Calculated properties

Crystal & System & Theory & Remark & Result \\
\hline
an adlayer of CH3O on Ru(10-15) & 1.35 nm² cell & optB88-vdW//rev-vdW-DF2 & a forced packing, past saturation & E_f/adsorbate (mean) at 11.8 per nm², gas references CH4, H2O and H2 0.93 eV \\
adlayer of PtCp on Si-terminated PtSi(011) (axes b < a < c) & lateral cell area: 1.58 nm² & RPBE//rev-vdW-DF2 & not checked against measurements; lies above a mixture of thinner and denser layers in rev-vdW-DF2 & integral formation energy per adsorbate at 1.3 nm⁻², Pt(s)/CH4(g)/H2(g) references 6.03 eV \\